First-principles data

When SrCaZnAsP (space group Cmc21) is calculated with r2SCAN shifted to the HSE06 gap, the static index of refraction (electronic only) is 2.92, the ε$_∞$ is 8.50, the optical constant n at 589 nm is 3.35, the optical birefringence (λ → ∞) is 0.046, the refractive-index anisotropy at 589 nm is 0.198 and the direct optical absorption onset E$_{onset}$ at 1 μm⁻¹ is 1.73 eV.
We ran r2SCAN+U+rVV10 on Cu(C$_2$SO$_4$F$_3$)$_2$·4H$_2$O (space group P$\bar{1}$, triclinic) and found that its spin splitting between the valence band edges is 0.14 eV and its onset of opposite-spin states above the bottom of the conduction band is 1.86 eV.
When La2MgRhO6 (space group P-1) is calculated with r²SCAN, the ρλ figure of merit along the worst transport axis is 122 ×10⁻¹⁶ Ω m² and the spin polarisation of the current is -100 %.
We ran r2SCAN+rVV10 on C15H17ClN2O (space group P-1) and found that its nearest-neighbour H–O distance is 0.98 angstrom, its nearest-neighbour H–N distance is 1.02 angstrom, its nearest-neighbour C–H distance is 1.08 angstrom, its nearest-neighbour C–N distance is 1.33 angstrom, its distance between nearest carbon atoms is 1.37 angstrom and its nearest-neighbour H–Cl distance is 2.16 angstrom.
When IrVI$_6$ (space group P$\bar{3}$1m, trigonal) is calculated with r2SCAN+U+rVV10, the avg. Bader charge (Ir) is 0.14 e, the avg. Bader charge (V) is 1.41 e and the avg. Bader charge (I) is -0.26 e.
We ran r2SCAN+rVV10 on C$_{13}$H$_{10}$F$_2$N$_2$O$_3$ (space group P$\bar{1}$, triclinic) and found that its per-atom electron population of the occupied C(2p) states is 2.6, its occupied C 2p band centre relative to the VBM is -4.76 eV, its per-atom electron population of the occupied H(1s) states is 0.6, its occupied H 1s band centre relative to the VBM is -5.88 eV, its per-atom electron population of the occupied O(2p) states is 4.7 and its occupied O 2p band centre relative to the VBM is -2.86 eV.
We ran r²SCAN on Fe3Rh3Pt2 (space group Pmmm) and found that its elastic stiffness C11 is 315 GPa, its elastic stiffness C12 is 179 GPa, its elastic stiffness C13 is 188 GPa, its elastic stiffness C22 is 315 GPa, its elastic stiffness C23 is 179 GPa and its elastic stiffness C33 is 331 GPa.
We ran HSE06 on CsBaVO4 (space group Pnma) and found that its calculated smallest direct band-gap energy E$_g$,dir is 5.65 eV and its calculated band gap with SOC is 5.65 eV.
When Ba$_5$AuAs (space group P2$_1$/m, monoclinic) is calculated with r2SCAN+rVV10, the elastic stiffness C11 is 21.5 GPa, the elastic stiffness C12 is 6.3 GPa, the elastic stiffness C13 is 7.8 GPa, the elastic stiffness C22 is 31.2 GPa, the elastic stiffness C23 is 7.9 GPa and the elastic stiffness C33 is 10.9 GPa.
We ran r²SCAN on Sr$_2$Zr$_7$O$_{16}$ (space group R$\bar{3}$, rhombohedral) and found that its elastic stiffness C15 is 15.0 GPa.
When KCaAt$_3$ (space group Cmcm, orthorhombic) is calculated with r2SCAN+rVV10, the nearest-neighbour Ca–At distance is 3.19 angstrom and the nearest-neighbour K–At distance is 3.57 angstrom.
When InGaMoO6 (space group P42nm) is calculated with r²SCAN, the elastic stiffness C11 is 257 GPa, the elastic stiffness C12 is 180 GPa, the elastic stiffness C13 is 140 GPa, the elastic stiffness C33 is 403 GPa, the elastic stiffness C44 is 70.1 GPa and the elastic stiffness C66 is 172 GPa.
When Sc4CoNi2Pd (space group R-3m) is calculated with r²SCAN, the g(E$_F$) is 0.49 per eV per atom.
When Cs3Li2GaMo4O16 (space group I-42d) is calculated with r²SCAN, the avg. Bader charge (Cs) is 0.91 e, the avg. Bader charge (Li) is 0.90 e, the avg. Bader charge (Ga) is 2.00 e, the avg. Bader charge (Mo) is 2.70 e and the avg. Bader charge (O) is -1.08 e.
We ran r²SCAN on Hf$_2$Zr$_3$TiN$_6$ (space group C2/m, monoclinic) and found that its electric field gradient V$_{zz}$ at Hf is 2.14 ×10²¹ V/m², its electric field gradient asymmetry η at the hafnium nucleus is 0.12, its magnitude of the Hf quadrupole coupling constant is 174 MHz, its highest zero-field quadrupole resonance frequency of the Hf nuclei is 37.3 MHz, its electric field gradient V$_{zz}$ at Ti is -0.12 ×10²¹ V/m² and its electric field gradient asymmetry η at the titanium nucleus is 0.55.
When BaIrGe$_2$ (space group Cmcm, orthorhombic) is calculated with r²SCAN, the calculated band gap with SOC is 0.00 eV.
We ran r2SCAN+rVV10 on monoclinic Pr3OsI3 (space group No. 11) and found that its mean atoms-in-molecules (AIM) basin volume for Pr is 23.1 Å^3, its mean atoms-in-molecules (AIM) basin volume for Os is 34.9 Å^3 and its mean atoms-in-molecules (AIM) basin volume for I is 47.8 Å^3.
We ran r²SCAN on TbEr$_2$YN$_4$ (space group P2/m, monoclinic) (remark: 4f levels left out) and found that its energy above hull (E$_{hull}$) is 5 meV atom⁻¹ and its density ρ is 9.21 g cm⁻³.
When LaAuAs (space group P3m1, trigonal) is calculated with r²SCAN, the λ at the reflectance dip is 440 nm and the reflectance at the dip minimum is 39 %.
We ran r²SCAN on CsK4Ag3F12 (space group Im-3) and found that its ΔE$_f$ is -2.15 eV/atom.
We ran r²SCAN on Ca$_{10}$V$_3$O$_{12}$(PO$_4$)$_3$F$_2$ (space group P$\bar{6}$, hexagonal) and found that its per-atom electron population of the occupied F(2p) states is 5.8 and its occupied F 2p band centre relative to the VBM is -2.61 eV.
We ran r²SCAN on TaRuPt$_2$ (space group P4/mmm, tetragonal) and found that its avg. Im ε$_{inter}$ for λ from 800 to 2500 nm is 32.
We ran r²SCAN on Cu$_2$InVSe$_4$ (space group Ama2, orthorhombic) and found that its occupied V 3d band centre relative to the VBM is -2.45 eV, its per-atom electron population of the occupied Se(4p) states is 4.6 and its occupied Se 4p band centre relative to the VBM is -3.02 eV.
We ran r²SCAN on Y3Zn2Al9 (space group Immm) (remark: metallic, and in good metals electrons carry most of the heat) and found that its B/G is 1.59, its longitudinal speed of sound is 6.13 km/s, its transverse elastic wave velocity v$_t$ is 3.58 km/s, its v$_m$ is 3.97 km/s, its Debye characteristic temperature is 444 K and its minimum lattice contribution to the thermal conductivity is 1.0 W/(m K).
When ZnPaCl$_6$ (space group C2/m, monoclinic) is calculated with r2SCAN+rVV10, the nearest-neighbour Zn–Cl distance is 2.45 angstrom and the nearest-neighbour Pa–Cl distance is 2.62 angstrom.
We ran r2SCAN+rVV10 on C$_5$NCl$_5$ (space group Pc, monoclinic) and found that its elastic stiffness C46 is -1.5 GPa.
We ran r2SCAN+rVV10 on RbGeVTe$_3$ (space group P2$_1$/m, monoclinic) and found that its avg. Bader charge (Rb) is 0.79 e, its avg. Bader charge (Ge) is 0.28 e, its avg. Bader charge (V) is 1.18 e and its avg. Bader charge (Te) is -0.75 e.
We ran r2SCAN+U on Mg$_2$FeTa$_2$O$_8$ (space group C2/c, monoclinic) and found that its elastic stiffness C44 is 79.9 GPa, its elastic stiffness C55 is 54.7 GPa, its elastic stiffness C66 is 56.7 GPa, its elastic stiffness C15 is -21.4 GPa, its elastic stiffness C25 is -7.6 GPa and its elastic stiffness C35 is -35.4 GPa.
When Heusler Pd2TiSn (space group Fm-3m) is calculated with r²SCAN, the interband part of Im ε(ω) at a photon energy of 0.5 eV is 21, the interband part of Im ε(ω) at a photon energy of 0.75 eV is 23, the interband part of Im ε(ω) at a photon energy of 1 eV is 29, the interband part of Im ε(ω) at a photon energy of 1.25 eV is 20, the interband part of Im ε(ω) at a photon energy of 1.5 eV is 14 and the interband part of Im ε(ω) at a photon energy of 2 eV is 16.
When ScMo$_2$B$_2$ (space group P4/mbm, tetragonal) is calculated with r²SCAN, the reflectance at 450 nm is 52 %, the reflectance at 550 nm is 55 %, the reflectance at 633 nm is 55 % and the reflectance at 650 nm is 55 %.
We ran HSE06 on Pb$_3$MgBr$_8$ (space group R$\bar{3}$m, rhombohedral) and found that its calculated energy band gap is 3.67 eV.
When CaGaSb (space group Pnma) is calculated with r2SCAN+rVV10, the B$_0$ is 44 GPa.